{"formula": "diamond cubic silicon", "case": "nearest-neighbor Au_Si–B_Si pair, charge 0, spin 1, about C1 symmetry, nucleus: Si with 4 Si at 2.35 to 2.36 Å, 6.82 Å from the atom with the most spin", "xc": "PBEsol on HSE06 geometries", "remark": "the ground state is unsure; the isotropic part lacks core polarization", "isotropic ²⁹Si hyperfine coupling a [MHz]": -11.9, "axial ²⁹Si hyperfine coupling b (A∥ = a + 2b) [MHz]": -2.22}
{"formula": "4H-silicon carbide", "sg": "#186", "case": "nearest-neighbor P_Si–C_i pair, 4H polytype, charge 0, spin 1/2, on the hexagonal site of Si, about Cs symmetry, nucleus: Si with 5 C at 1.86 to 2.21 Å, 2.21 Å from the atom with the most spin, mean of 2 alike", "xc": "DD-PBE0 on HSE06 geometries", "remark": "the isotropic part lacks core polarization", "isotropic ²⁹Si hyperfine coupling a [MHz]": -47.5, "axial ²⁹Si hyperfine coupling b (A∥ = a + 2b) [MHz]": -2.99}
{"formula": "beta-silicon nitride", "sg": "#176", "case": "nearest-neighbor Si_N–V_N pair, charge -1, spin 1/2, on the N site with 3 Si at a mean 1.74 Å and the N site with 3 Si at a mean 1.74 Å, about C1 symmetry, nucleus: Si with 3 Si at 2.17 to 2.21 Å, part of the defect, 2.54 Å from the atom with the most spin", "xc": "r²SCAN on HSE06 geometries", "remark": "this charge is never the stable one; the isotropic part lacks core polarization", "isotropic ²⁹Si hyperfine coupling a [MHz]": -145, "axial ²⁹Si hyperfine coupling b (A∥ = a + 2b) [MHz]": 5.85}
{"formula": "α-quartz silicon dioxide", "sg": "#154", "case": "nearest-neighbor N_O–F_i pair, charge -1, spin 1/2, about C1 symmetry, nucleus: Si with 3 O at 1.62 to 1.63 Å and 1 N at 1.69 Å, 1.69 Å from the atom with the most spin", "xc": "PBEsol on HSE06 geometries", "remark": "the isotropic part lacks core polarization", "isotropic ²⁹Si hyperfine coupling a [MHz]": 26.3, "axial ²⁹Si hyperfine coupling b (A∥ = a + 2b) [MHz]": -3.10}